DFT results

| compound | symmetry | case | method | magnetic ions' share of the states at the poorer edge of the gap by DMFT, taken as 0 if there is no gap or a wide band sets it [%] |
|---|---|---|---|---|
| Ag(NO3)2 | No. 15 | double counting: following, kelvin: 600 | r2SCAN+DMFT at 600 K | 44 |
| Fe5Ge2 | No. 12 | double counting: fixed, kelvin: 600 | r2SCAN+DMFT at 600 K with a fixed double counting | 0.00 |
| Sr2FeIrO6 | No. 2 | double counting: following, kelvin: 600 | PBEsol+DMFT at 600 K | 0.00 |
| NiIrGa | No. 12 | double counting: fixed, kelvin: 600 | r2SCAN+DMFT at 600 K with a fixed double counting | 0.00 |